{"compound": "Ga3InSe2S2", "space_group": "P3m1", "method": "optB88-vdW", "single-crystal elastic constant C13 [GPa]": 12.50, "single-crystal elastic constant C33 [GPa]": 41.06, "single-crystal elastic constant C44 [GPa]": 8.75}
{"compound": "indium gallium sulfide InGa3S4", "space_group": "P3m1", "method": "PBE+D3(BJ)", "single-crystal elastic constant C13 [GPa]": 11.11, "single-crystal elastic constant C33 [GPa]": 36.46, "single-crystal elastic constant C44 [GPa]": 11.10, "Poisson's ratio (Voigt–Reuss–Hill average)": 0.240}
{"compound": "Al3P2As", "space_group": "P3m1", "method": "PBEsol", "single-crystal elastic constant C13 [GPa]": 43.67, "single-crystal elastic constant C33 [GPa]": 157.7, "single-crystal elastic constant C44 [GPa]": 38.36, "Poisson's ratio (Voigt–Reuss–Hill average)": 0.273, "Vickers hardness predicted by an empirical model [GPa]": 6.589, "longitudinal sound velocity vl (polycrystalline) [km s⁻¹]": 7.024}
{"compound": "Hf2Zn intermetallic", "space_group": "I4/mmm", "method": "PBE", "single-crystal elastic constant C13 [GPa]": 94.98, "single-crystal elastic constant C33 [GPa]": 137.4, "single-crystal elastic constant C44 [GPa]": 97.30, "free-carrier plasma energy averaged over all directions [eV]": 4.248, "ωp (basal plane) [eV]": 4.621, "unscreened plasma frequency along c [eV]": 3.382}
{"compound": "Ga3P2As", "space_group": "P3m1", "method": "PBEsol", "single-crystal elastic constant C13 [GPa]": 37.26, "single-crystal elastic constant C33 [GPa]": 164.5, "single-crystal elastic constant C44 [GPa]": 44.05}
{"compound": "delta-AuSn", "space_group": "P63/mmc", "method": "PBE", "single-crystal elastic constant C13 [GPa]": 53.38, "single-crystal elastic constant C33 [GPa]": 136.8, "single-crystal elastic constant C44 [GPa]": 24.62}
{"compound": "Y2ScAlO6", "space_group": "P-6m2", "method": "r2SCAN", "single-crystal elastic constant C13 [GPa]": 128.9, "single-crystal elastic constant C33 [GPa]": 261.5, "single-crystal elastic constant C44 [GPa]": 105.9}
{"compound": "Al2S2Se", "space_group": "P-3m1", "method": "PBE+D3(BJ)", "single-crystal elastic constant C13 [GPa]": 8.89, "single-crystal elastic constant C33 [GPa]": 43.60, "single-crystal elastic constant C44 [GPa]": 8.44, "Poisson's ratio (Voigt–Reuss–Hill average)": 0.266}
{"compound": "tantalum silicide TaSi", "space_group": "I41md", "method": "PBE", "single-crystal elastic constant C13 [GPa]": 127.4, "single-crystal elastic constant C33 [GPa]": 214.3, "single-crystal elastic constant C44 [GPa]": 31.26, "Poisson's ratio (Voigt–Reuss–Hill average)": 0.378, "longitudinal sound velocity vl (polycrystalline) [km s⁻¹]": 4.748, "vt (polycrystal) [km s⁻¹]": 2.105}
{"compound": "hcp aluminum", "system": "initially HCP", "method": "PBE+D3(BJ)-ATM", "single-crystal elastic constant C13 [GPa]": 58.11, "single-crystal elastic constant C33 [GPa]": 129.5, "single-crystal elastic constant C44 [GPa]": 16.02, "E − E(P63/mmc) [meV per atom]": 19.29, "Poisson's ratio (Voigt–Reuss–Hill average)": 0.362, "longitudinal sound velocity vl (polycrystalline) [km s⁻¹]": 6.441, "measured": "Al (Fm-3m): Poisson's ratio 0.33 (>99.5% pure), longitudinal speed of sound 6.26 km/s (293 K, isotropic solid)"}
{"compound": "AlIn5P3As3", "space_group": "P3m1", "method": "PBEsol", "single-crystal elastic constant C13 [GPa]": 35.76, "single-crystal elastic constant C33 [GPa]": 120.0, "single-crystal elastic constant C44 [GPa]": 27.45}
{"compound": "ZrTaCN", "space_group": "P4/mmm", "method": "r2SCAN", "single-crystal elastic constant C13 [GPa]": 123.1, "single-crystal elastic constant C33 [GPa]": 575.0, "single-crystal elastic constant C44 [GPa]": 155.1, "Poisson's ratio (Voigt–Reuss–Hill average)": 0.236, "longitudinal sound velocity vl (polycrystalline) [km s⁻¹]": 7.172, "vt (polycrystal) [km s⁻¹]": 4.214}